Simulation summary

We ran DFT-LDA on cubic BAs in F-43m and found that its theoretical band gap Eg is 1.10 eV. As measured, BAs (F-43m) has a band gap of 1.82 eV (zincblende).